First-principles data

HSE06 predicts that Ba3Ca3Bi2SbH3 (space group R32) (at 4 GPa) (remark: without LO-TO splitting) has a highest phonon wavenumber at q = 0 (without LO–TO splitting) of 1001 cm-1.